{"compound": "bare Au(111) substrate", "system": "ordered monolayer of the alkyne C20H38 (R-C≡CH → RCC* + ½ H2, R = octadecyl), 3.92 molecules per nm², 2 per cell", "method": "BEEF-vdW on rev-vdW-DF2 geometries", "remark": "this kind of calculation missed its lab check; such changes were mostly too negative; without the herringbone reconstruction", "change in work function on coating [eV]": -1.76}
{"compound": "bare Cu(100) substrate", "system": "ordered monolayer of the phosphonic acid C10H6F17O3P (R-PO(OH)2 → RPO3H* + ½ H2, R = 1H,1H,2H,2H-perfluorodecyl), 3.16 molecules per nm², 1 per cell", "method": "optB88-vdW on rev-vdW-DF2 geometries", "remark": "this kind of calculation missed its lab check; such changes were mostly too negative; noisy by about 0.05 eV", "change in work function on coating [eV]": 0.28}
{"compound": "(-111) face of bare monoclinic HfO₂", "system": "ordered monolayer of the alcohol C4H10O (R-OH → RO* + H*, R = butyl, H* on a surface anion), 4.58 molecules per nm², 2 per cell", "method": "rev-vdW-DF2", "remark": "this kind of calculation missed its lab check; such changes were mostly too negative; protons moved, so the layer isn't quite the equation's product", "change in work function on coating (the step in the vacuum level, with no band bending) [eV]": -1.55}
{"compound": "bare anatase TiO2(101)", "system": "ordered monolayer of the thiol C12H26S (R-SH → RS* + H*, R = dodecyl, H* on a surface anion), 5.17 molecules per nm², 2 per cell", "method": "rev-vdW-DF2", "remark": "this kind of calculation missed its lab check; such changes were mostly too negative; protons moved, so the layer isn't quite the equation's product", "change in work function on coating (the step in the vacuum level, with no band bending) [eV]": -1.29}